α-quartz silicon dioxide [P3_221, #154], point defect V_O, charge +1, spin 1/2, about C1 symmetry, nucleus: O with 2 Si at 1.61 to 1.62 Å, 1.62 Å from the atom with the most spin, the 2nd highest in isotropic coupling's size of 3 such
functional: HSE06 hybrid DFT
remark: this charge is never the stable one
¹⁷O HFC principal value A_ii (lowest in magnitude): -80.4 MHz
intermediate-magnitude principal value of the ¹⁷O hyperfine tensor: -81.4 MHz
largest-magnitude principal value of the ¹⁷O hyperfine tensor: -102 MHz
core correction A_1c to the ¹⁷O Fermi-contact hyperfine coupling: 3.77 MHz

monoclinic hafnia, point defect N_O, charge +2, spin 1/2, on the O site with 3 Hf at a mean 2.08 Å, about C1 symmetry, nucleus: O with 1 N at 1.39 Å and 3 Hf at 2.26 to 2.28 Å, 1.39 Å from the atom with the most spin
functional: HSE06 hybrid DFT
¹⁷O HFC principal value A_ii (lowest in magnitude): 6.71 MHz
intermediate-magnitude principal value of the ¹⁷O hyperfine tensor: 10.4 MHz
largest-magnitude principal value of the ¹⁷O hyperfine tensor: -55.7 MHz
core correction A_1c to the ¹⁷O Fermi-contact hyperfine coupling: 15.4 MHz